| Crystal | Case | Functional | Remark | Result |
|---|---|---|---|---|
| reaction CH2CH* + O* → CH2C* + OH* on the Rh(211) surface | - | harmonic transition-state theory on optB88-vdW//rev-vdW-DF2 | the same calculation in rev-vdW-DF2 missed its lab check on barriers | log10 of the forward rate constant in s⁻¹ at 200 °C, per site at unit coverages 4.1; log10 of the forward rate constant in s⁻¹ at 300 °C, per site at unit coverages 5.6; log10 of the forward rate constant in s⁻¹ at 400 °C, per site at unit coverages 6.7; log10 of the reverse rate constant in s⁻¹ at 300 °C, per site at unit coverages 1.6 |
| reaction Ru(CH2CHCHCH2)(PhEt)* → Ru(CH2CHCCH2)(PhEt)* + H* on Ru(10-15) | PhEt: ethylbenzene | harmonic transition-state theory on optB88-vdW//rev-vdW-DF2 | the same calculation in rev-vdW-DF2 missed its lab check on barriers | 200 °C forward rate constant, log10(k/s⁻¹) 5.6; 300 °C forward rate constant, log10(k/s⁻¹) 6.8; 400 °C forward rate constant, log10(k/s⁻¹) 7.6; log10 of the reverse rate constant in s⁻¹ at 300 °C, per site at unit coverages -4.1; log10 of the probability of reaction per surface impingement from the gas at 300 °C 0.0 |
| decomposition of surface-bound CF into carbon and F adatoms on Ir(211) | - | harmonic transition-state theory on RPBE//rev-vdW-DF2 | - | 200 °C forward rate constant, log10(k/s⁻¹) 0.6; 300 °C forward rate constant, log10(k/s⁻¹) 2.8; 400 °C forward rate constant, log10(k/s⁻¹) 4.3; log10 of the reverse rate constant in s⁻¹ at 300 °C, per site at unit coverages 1.7 |
| reaction Ni(tmeda)Cl2* + Al(N(CH3)2)2* → Ni(tmeda)Cl* + Al(N(CH3)2)2Cl* on Al/Ni-terminated NiAl(110) | tmeda: tetramethylethylenediamine | harmonic transition-state theory on RPBE//rev-vdW-DF2 | no saddle was found on the path | log10 of the forward rate constant in s⁻¹ at 200 °C, per site at unit coverages 9.4; log10 of the forward rate constant in s⁻¹ at 300 °C, per site at unit coverages 10.2; log10 of the forward rate constant in s⁻¹ at 400 °C, per site at unit coverages 10.8; log10 of the reverse rate constant in s⁻¹ at 300 °C, per site at unit coverages 0.2 |
| CH3C(O)CHC(CH2)O* → CH2C(O)CHC(CH2)O* + H* on Mo(111) | - | harmonic transition-state theory on RPBE//rev-vdW-DF2 | - | 200 °C forward rate constant, log10(k/s⁻¹) 9.9; 300 °C forward rate constant, log10(k/s⁻¹) 10.4; 400 °C forward rate constant, log10(k/s⁻¹) 10.7; log10 of the reverse rate constant in s⁻¹ at 300 °C, per site at unit coverages 6.1 |
| cyclo[CH2CH2CH2CHCH]* → cyclo[CH2CH2CHCHCH]* + H* on δ-Ni2Si(100) with Ni termination, lattice axes ordered b < a < c | - | harmonic transition-state theory on optB88-vdW//rev-vdW-DF2 | the same calculation in rev-vdW-DF2 missed its lab check on barriers | 200 °C forward rate constant, log10(k/s⁻¹) 4.0; 300 °C forward rate constant, log10(k/s⁻¹) 5.7; 400 °C forward rate constant, log10(k/s⁻¹) 6.8; log10 of the reverse rate constant in s⁻¹ at 300 °C, per site at unit coverages 8.5; log10 of the probability of reaction per surface impingement from the gas at 300 °C 0.0 |
| reaction Cu(Cp)* + H* → Cu* + CpH* on Al-terminated θ-CuAl2(001) | - | harmonic transition-state theory on optB88-vdW//rev-vdW-DF2 | the same calculation in rev-vdW-DF2 missed its lab check on barriers; the saddle is only one stage's, and another may be higher; DFT didn't follow the whole path | log10 of the forward rate constant in s⁻¹ at 200 °C, per site at unit coverages 2.8; log10 of the forward rate constant in s⁻¹ at 300 °C, per site at unit coverages 4.5; log10 of the forward rate constant in s⁻¹ at 400 °C, per site at unit coverages 5.6 |
| the reaction SiCl2F* → SiClF* + Cl* on Si-terminated Mo3Si(110) | - | harmonic transition-state theory on RPBE//rev-vdW-DF2 | - | 200 °C forward rate constant, log10(k/s⁻¹) 7.8; 300 °C forward rate constant, log10(k/s⁻¹) 8.7; 400 °C forward rate constant, log10(k/s⁻¹) 9.3; log10 of the reverse rate constant in s⁻¹ at 300 °C, per site at unit coverages 11.1 |
| the reaction Mo((CH3)3CN)2(N(CH3)2)2(NH2)* → Mo((CH3)3CN)2(N(CH3)2)(NH2)* + N(CH3)2* on Mo/N-terminated β-Mo2N(001) | - | harmonic transition-state theory on optB88-vdW//rev-vdW-DF2 | the same calculation in rev-vdW-DF2 missed its lab check on barriers | 200 °C forward rate constant, log10(k/s⁻¹) 11.5; 300 °C forward rate constant, log10(k/s⁻¹) 11.8; 400 °C forward rate constant, log10(k/s⁻¹) 12.0; log10 of the reverse rate constant in s⁻¹ at 300 °C, per site at unit coverages -5.6 |
| the reaction cyclo[CCHCHCHCHCH]* → cyclo[CCCHCHCHCH]* + H* on Si-terminated hexagonal MoSi2(10-11) | - | harmonic transition-state theory on r²SCAN+rVV10//rev-vdW-DF2 | the same calculation in rev-vdW-DF2 missed its lab check on barriers | 200 °C forward rate constant, log10(k/s⁻¹) 3.8; 300 °C forward rate constant, log10(k/s⁻¹) 5.3; 400 °C forward rate constant, log10(k/s⁻¹) 6.4; log10 of the reverse rate constant in s⁻¹ at 300 °C, per site at unit coverages 0.2 |
| N(CH3)3 transfer from adsorbed Al(N(CH3)3) to the Al-terminated Al3Ta(110) surface leaving an adsorbed Al atom | - | harmonic transition-state theory on RPBE//rev-vdW-DF2 | - | 200 °C forward rate constant, log10(k/s⁻¹) 11.4; 300 °C forward rate constant, log10(k/s⁻¹) 11.7; 400 °C forward rate constant, log10(k/s⁻¹) 11.9; log10 of the reverse rate constant in s⁻¹ at 300 °C, per site at unit coverages 10.2 |